K4CdCl6 (No. 167), under biaxial strain of +3% in the (0001) plane by MACE-MPA-0 (machine-learned potential) → E_strained − E_unstrained 5.123 meV atom⁻¹, average in-plane stress (tensile positive) 0.853 GPa
Zr2PtS6 (P-31m), +2% biaxial strain in the (0001) plane by vdW-DF3-opt1 → E_strained − E_unstrained 6.198 meV atom⁻¹, average in-plane stress (tensile positive) 2.336 GPa
Ca2N2Br (No. 15), under biaxial strain of +0.5% in the (010) plane by r2SCAN → E_strained − E_unstrained 0.229 meV atom⁻¹, average in-plane stress (tensile positive) 0.499 GPa
Ca4TeSF4 (Cmmm), +2.4% uniaxial strain along [010] by MACE-MPA-0 (machine-learned potential) → E_strained − E_unstrained 3.492 meV atom⁻¹, uniaxial normal stress (compression negative) 2.516 GPa
TiNi2Si6 (No. 71), under biaxial strain of +2% in the (010) plane by MACE-MPA-0 (machine-learned potential) → E_strained − E_unstrained 4.296 meV atom⁻¹, average in-plane stress (tensile positive) 2.418 GPa
double perovskite Sr2AlNbO6, uniaxially strained by +2.4% along [111] by PBEsol → E_strained − E_unstrained 5.953 meV atom⁻¹, uniaxial normal stress (compression negative) 6.735 GPa
La2Mo4O15 (No. 14), under biaxial strain of +1% in the (001) plane, other dimensions fixed by PBEsol → E_strained − E_unstrained 1.151 meV atom⁻¹, average in-plane stress (tensile positive) 1.224 GPa
Ga4Al2As3Bi3 (P3m1), +5.4% shear strain between [11-20] and [0001] by r2SCAN → E_strained − E_unstrained 6.983 meV atom⁻¹, τ 1.521 GPa
NaSbO3 (No. 63), uniaxially strained by +2% along [010] by SevenNet-l3i5 (machine-learned potential) → E_strained − E_unstrained 3.287 meV atom⁻¹, uniaxial normal stress (compression negative) 4.345 GPa
RuAl2 (No. 139), uniaxially strained by +1% along [001] by SG4 → E_strained − E_unstrained 0.868 meV atom⁻¹, uniaxial normal stress (compression negative) 2.084 GPa
YPd4Cu2Si (No. 166), under biaxial strain of +1.5% in the (0001) plane, other dimensions fixed by PET-OMat-S (machine-learned potential) → E_strained − E_unstrained 6.363 meV atom⁻¹, average in-plane stress (tensile positive) 4.202 GPa
Pd8Sn3 (C2/m), +4.5% uniaxial strain along [100] by r²SCAN+D3(BJ)-ATM → E_strained − E_unstrained 6.772 meV atom⁻¹, uniaxial normal stress (compression negative) 3.090 GPa
WZ InAs, under +6.75% shear between [0001] and [1-100] by GFN1-xTB (tight binding) → E_strained − E_unstrained 4.350 meV atom⁻¹, τ 0.736 GPa
La6Al2NO (No. 225), under biaxial strain of -1% in the (110) plane by r2SCAN → E_strained − E_unstrained 2.370 meV atom⁻¹, average in-plane stress (tensile positive) -1.437 GPa
C16H4Cl4N4 (No. 2), under biaxial strain of +1% in the (010) plane by r²SCAN+D3(BJ)-ATM → E_strained − E_unstrained 0.072 meV atom⁻¹, average in-plane stress (tensile positive) 0.094 GPa
RbVBr6 (No. 216), uniaxially strained by +4.5% along [001] by vdW-DF-cx → E_strained − E_unstrained 2.060 meV atom⁻¹, uniaxial normal stress (compression negative) 0.494 GPa